## corundum vanadium sesquioxide
DFT (PBE) results
electronic density of states near the Fermi level (within about 0.4 eV): 0.483 states/eV per atom
electron spin polarization in an energy window around E_F: 32.72 %
largest on-site spin moment: 1.039 Bohr magnetons
expt.: ordered moment 1.2 μB (for V)

## hexagonal AgBaAs in P63/mmc, #194, neutral barium vacancy defect (Vac(Ba)), 24 atoms per supercell, pure elements as reference
DFT-LDA results
remark: doubtful: it includes the strain energy of another functional's geometry
defect formation enthalpy ΔH_f: 4.48 eV